{"formula": "Zr3Si3N8", "sg": "R-3m", "xc": "SevenNet-0 (machine-learned potential)", "elastic constant C44 [GPa]": 71.83}
{"formula": "Ni2PtSi6", "sg": "P-3m1", "xc": "SevenNet-0 (machine-learned potential)", "elastic constant C44 [GPa]": 15.53, "Poisson's ratio (Hill average)": 0.457, "longitudinal speed of sound in a polycrystal [km/s]": 5.299, "transverse speed of sound in a polycrystal [km/s]": 1.487, "elastic Debye temperature [K]": 208.6}
{"formula": "NiCo2Ir", "sg": "P3m1", "xc": "PET-OMat-S (machine-learned potential)", "elastic constant C44 [GPa]": 83.73, "Poisson's ratio (Hill average)": 0.294, "longitudinal speed of sound in a polycrystal [km/s]": 5.301, "transverse speed of sound in a polycrystal [km/s]": 2.864, "elastic Debye temperature [K]": 414.8}
{"formula": "FeMn2O3", "sg": "P-3m1", "xc": "SevenNet-l3i5 (machine-learned potential)", "elastic constant C44 [GPa]": 27.63, "Poisson's ratio (Hill average)": 0.412, "longitudinal speed of sound in a polycrystal [km/s]": 6.594, "transverse speed of sound in a polycrystal [km/s]": 2.547, "elastic Debye temperature [K]": 382.4}